Simulation summary

Ta2Pd18In3Ga in I4/mmm by MACE-MPA-0 (machine-learned potential) => C44 84.33 GPa, highest zone-center phonon frequency of the computed cell 215.4 1/cm, excess enthalpy over a mechanical mixture of I4/mmm TaPd9Ga2 and I4/mmm TaPd9In2 6.562 meV per atom, Poisson's ratio (Voigt–Reuss–Hill average) 0.318, longitudinal acoustic velocity (polycrystalline average) 4.640 km s⁻¹, shear sound speed (polycrystalline) 2.397 km s⁻¹